When TlNi2S2 in I4/mmm is calculated with r2SCAN, the plasma frequency is 2.26 eV, the rms Fermi velocity is 2.24 ×10⁵ m/s, the resistivity times mean free path is 24.5 ×10⁻¹⁶ Ω m², the lowest plasma frequency is 0.94 eV, the highest plasma frequency is 2.69 eV and the resistivity times mean free path along best axis is 18.0 ×10⁻¹⁶ Ω m².

We ran r2SCAN on Y<sub>4</sub>AgZn<sub>3</sub> in P4/mmm, #123 and found that its plasma frequency is 3.62 eV, its rms Fermi velocity is 3.69 ×10⁵ m/s, its resistivity times mean free path is 15.0 ×10⁻¹⁶ Ω m², its lowest plasma frequency is 3.29 eV, its highest plasma frequency is 3.78 eV and its resistivity times mean free path along best axis is 14.1 ×10⁻¹⁶ Ω m².

We ran r2SCAN on YZr2Pt9 in P4/mmm and found that its plasma frequency is 3.12 eV, its rms Fermi velocity is 4.48 ×10⁵ m/s, its resistivity times mean free path is 25.6 ×10⁻¹⁶ Ω m², its lowest plasma frequency is 2.71 eV, its highest plasma frequency is 3.31 eV and its resistivity times mean free path along best axis is 24.0 ×10⁻¹⁶ Ω m².

When Y2PtB10 in Pbam is calculated with r2SCAN, the plasma frequency is 3.35 eV, the rms Fermi velocity is 5.54 ×10⁵ m/s, the resistivity times mean free path is 25.7 ×10⁻¹⁶ Ω m², the lowest plasma frequency is 2.74 eV, the highest plasma frequency is 3.79 eV and the resistivity times mean free path along best axis is 19.5 ×10⁻¹⁶ Ω m².

When Y<sub>6</sub>SbO<sub>12</sub> in R-3, #148 is calculated with r2SCAN, the plasma frequency is 0.70 eV, the rms Fermi velocity is 0.73 ×10⁵ m/s, the resistivity times mean free path is 80.7 ×10⁻¹⁶ Ω m², the lowest plasma frequency is 0.47 eV, the highest plasma frequency is 0.79 eV and the resistivity times mean free path along best axis is 64.0 ×10⁻¹⁶ Ω m².

When Ti<sub>5</sub>IrPd<sub>4</sub> in P4/mmm, #123 is calculated with r2SCAN, the plasma frequency is 4.16 eV, the rms Fermi velocity is 3.47 ×10⁵ m/s, the resistivity times mean free path is 10.3 ×10⁻¹⁶ Ω m², the lowest plasma frequency is 3.10 eV, the highest plasma frequency is 4.60 eV and the resistivity times mean free path along best axis is 8.65 ×10⁻¹⁶ Ω m².

We ran r2SCAN on HoCoC in P42/mmc and found that its plasma frequency is 0.96 eV, its rms Fermi velocity is 1.51 ×10⁵ m/s, its resistivity times mean free path is 85.5 ×10⁻¹⁶ Ω m², its lowest plasma frequency is 0.84 eV, its highest plasma frequency is 1.01 eV and its resistivity times mean free path along best axis is 80.5 ×10⁻¹⁶ Ω m².

When Hf<sub>2</sub>ZrSb in Cmcm, #63 is calculated with r2SCAN, the plasma frequency is 3.06 eV, the rms Fermi velocity is 3.99 ×10⁵ m/s, the resistivity times mean free path is 22.0 ×10⁻¹⁶ Ω m², the lowest plasma frequency is 1.57 eV, the highest plasma frequency is 4.55 eV and the resistivity times mean free path along best axis is 9.97 ×10⁻¹⁶ Ω m².

We ran r2SCAN+rVV10 on In<sub>9</sub>SnTe<sub>6</sub> in I4/m, #87 and found that its plasma frequency is 2.33 eV, its rms Fermi velocity is 4.79 ×10⁵ m/s, its resistivity times mean free path is 46.7 ×10⁻¹⁶ Ω m², its lowest plasma frequency is 1.73 eV, its highest plasma frequency is 3.20 eV and its resistivity times mean free path along best axis is 24.4 ×10⁻¹⁶ Ω m².

We ran r2SCAN+U on Ca<sub>3</sub>CmTi<sub>4</sub>O<sub>12</sub> in Pm, #6 and found that its plasma frequency is 1.70 eV, its rms Fermi velocity is 2.92 ×10⁵ m/s, its resistivity times mean free path is 50.2 ×10⁻¹⁶ Ω m², its lowest plasma frequency is 1.50 eV, its highest plasma frequency is 1.91 eV and its resistivity times mean free path along best axis is 42.4 ×10⁻¹⁶ Ω m².

We ran r2SCAN on LaY<sub>2</sub>Mg<sub>3</sub>Rh<sub>2</sub>Pt in Amm2, #38 and found that its plasma frequency is 2.83 eV, its rms Fermi velocity is 3.36 ×10⁵ m/s, its resistivity times mean free path is 23.0 ×10⁻¹⁶ Ω m², its lowest plasma frequency is 2.46 eV, its highest plasma frequency is 3.43 eV and its resistivity times mean free path along best axis is 15.5 ×10⁻¹⁶ Ω m².

We ran r2SCAN on Hf<sub>4</sub>MnGa<sub>3</sub> in Pmm2, #25 and found that its plasma frequency is 2.88 eV, its rms Fermi velocity is 3.14 ×10⁵ m/s, its resistivity times mean free path is 20.4 ×10⁻¹⁶ Ω m², its lowest plasma frequency is 0.85 eV, its highest plasma frequency is 3.55 eV and its resistivity times mean free path along best axis is 13.4 ×10⁻¹⁶ Ω m².